Computed values

1. Si(100)-(2×1):Cl with Cl–Si–Si–Cl dimers, surface Si atom (bonded to Cl and 2 Si, and to C of the adsorbate; 1.9 Å below the adsorbate-free surface's top heavy atom; one of 2 alike) beside reacted CH2 (inserted into a surface Si-Si bond), coverage 0.85 per nm²: r2SCAN on r2SCAN+rVV10 geometries (remark: other products may be lower) ground-state partial charge on Si from Bader analysis 1.44 e, Bader atomic charge q(Si) in the core-hole final state, hole charge counted 0.26 e
2. amorphous Si3N4 terminated with 4.3 F and 4.3 NH per nm², surface Si atom (bonded to 4 N, and to N of the adsorbate; 1.5 Å below the adsorbate-free surface's top heavy atom) beside intact adsorbed aniline, coverage 0.86 per nm²: r2SCAN on r2SCAN+rVV10 geometries (remark: one small patch, and a learned potential made the glass; the surface is metastable, as it has a lower form) ground-state partial charge on Si from Bader analysis 3.05 e, Bader atomic charge q(Si) in the core-hole final state, hole charge counted 2.83 e